Calculated properties

MgSc₂Au₄In [R-3m, #166] by hybrid DFT (HSE06) -> calculated energy gap 0.00 eV